Simulation summary

We ran r²SCAN+rVV10 shifted to the HSE06 gap on Cs₃CeSc₂S₆ in #12 and found that its refractive index at long wavelengths is 2.09, its electronic permittivity is 4.37, its refractive index at 589 nm is 2.16, its birefringence at long wavelengths is 0.065, its birefringence at 589 nm is 0.081 and its onset of direct absorption at 1 per μm is 2.59 eV.
We ran r²SCAN+rVV10 shifted to the HSE06 gap on yellow-phase CsSnI₃ and found that its refractive index at long wavelengths is 2.28, its electronic permittivity is 5.19, its refractive index at 589 nm is 2.46, its birefringence at long wavelengths is 0.073, its birefringence at 589 nm is 0.092 and its Abbe number is 8.1.
We ran r²SCAN shifted to the HSE06 gap on RbSrZnF₆ in #74 and found that its refractive index at long wavelengths is 1.70, its electronic permittivity is 2.88, its refractive index at 589 nm is 1.99, its birefringence at long wavelengths is 0.409, its birefringence at 589 nm is 0.764 and its onset of direct absorption at 1 per μm is 1.98 eV.
When BiTeCl in P3m1 is calculated with r²SCAN shifted to the HSE06 gap + spin-orbit coupling, the refractive index at long wavelengths is 3.28, the electronic permittivity is 10.8, the refractive index at 589 nm is 3.46, the birefringence at long wavelengths is 0.657, the birefringence at 589 nm is 0.420 and the onset of direct absorption at 1 per μm is 1.01 eV.
When As₂S₅ in #43 is calculated with r²SCAN+rVV10 shifted to the HSE06 gap, the refractive index at long wavelengths is 2.40, the electronic permittivity is 5.77, the refractive index at 589 nm is 2.57, the birefringence at long wavelengths is 0.360, the birefringence at 589 nm is 0.456 and the Abbe number is 11. Experiment gives As2S5 (amorphous) a refractive index of 2.2 (at 633 nm).
We ran r²SCAN shifted to the HSE06 gap on BaAg(SeO4)2 in P-1 and found that its refractive index at long wavelengths is 1.91, its electronic permittivity is 3.63, its refractive index at 589 nm is 2.01, its birefringence at long wavelengths is 0.208, its birefringence at 589 nm is 0.327 and its onset of direct absorption at 1 per μm is 2.38 eV.
We ran r²SCAN shifted to the HSE06 gap on Sr₂Ag₂IrO₆ in #12 and found that its refractive index at long wavelengths is 2.26, its electronic permittivity is 5.09, its refractive index at 589 nm is 2.59, its birefringence at long wavelengths is 0.172, its birefringence at 589 nm is 0.525 and its onset of direct absorption at 1 per μm is 1.78 eV.
When CdSb₂F₈ in #12 is calculated with r²SCAN+rVV10 shifted to the HSE06 gap, the refractive index at long wavelengths is 1.67, the electronic permittivity is 2.79, the refractive index at 589 nm is 1.70, the birefringence at long wavelengths is 0.074, the birefringence at 589 nm is 0.080 and the Abbe number is 37.
We ran r²SCAN shifted to the HSE06 gap on BeGeN₂ in #33 and found that its refractive index at long wavelengths is 2.15, its electronic permittivity is 4.64, its refractive index at 589 nm is 2.19, its birefringence at long wavelengths is 0.033, its birefringence at 589 nm is 0.036 and its Abbe number is 43.
When Zr3TiF15 in C2/c is calculated with r²SCAN+U shifted to the HSE06 gap, the refractive index at long wavelengths is 1.61, the electronic permittivity is 2.58, the refractive index at 589 nm is 1.62, the birefringence at long wavelengths is 0.004, the birefringence at 589 nm is 0.003 and the Abbe number is 54.
When Na₂Ca₃Ta₂O₉ in #155 is calculated with r²SCAN shifted to the HSE06 gap, the refractive index at long wavelengths is 1.84, the electronic permittivity is 3.38, the refractive index at 589 nm is 1.87, the birefringence at long wavelengths is 0.050, the birefringence at 589 nm is 0.055 and the Abbe number is 39.
When Ga₂SiS in #122 is calculated with r²SCAN shifted to the HSE06 gap, the refractive index at long wavelengths is 3.10, the electronic permittivity is 9.61, the refractive index at 589 nm is 3.63, the birefringence at long wavelengths is 0.095, the birefringence at 589 nm is 0.240 and the onset of direct absorption at 1 per μm is 2.28 eV.